Calculated properties

compound & symmetry & theory & ΔH$_{f}$ [eV/atom] \\
\hline
NaLiV2S4 & P-3m1 & RPA@r²SCAN & -1.35 \\
AlB$_{4}$N$_{5}$ & I$\bar{4}$m2 & PET-MAD-S 1.6+D3(BJ) (machine-learned potential) & -1.27 \\